Computed values

[HSE06 ΔSCF on r2SCAN+rVV10 geometries] bare m-HfO2(001) surface, surface Hf atom (bonded to 4 O, and to O of the adsorbate; 0.8 Å below the adsorbate-free surface's top heavy atom) beside reacted iPrOH (split into C3H7O (on Hf) and H (on O)), θ = 0.95 nm⁻² (remark: its lab check passed, but had no case like this; the surface is metastable, as it has a lower form; its calibration, in a metal, may not carry over; other products may be lower; less sure for a transition metal in a compound): Hf 4f7/2 binding energy (referenced to the vacuum level of the adsorbate-free surface, calibrated to one measured line) = 21.75 eV